According to r²SCAN, an O-vacancy defect near the Al-doped HfO2/SiO2/Si(001) interfaces (0.8 Å into the amorphous SiO2 from interface 2, the first interface of SiO2 with HfO2, total charge 0, reaction: Si-Si + H2O → Si-OH + H-Si) (remark: one path at one site in one model; an end point may not be fully relaxed; not checked against measurements) has an energy of the initial state relative to the neutral site alone and H2O in the gas of 0.07 eV, an energy of the transition state relative to the neutral site alone and H2O in the gas of 1.63 eV and an energy of the final state relative to the neutral site alone and H2O in the gas of -1.23 eV.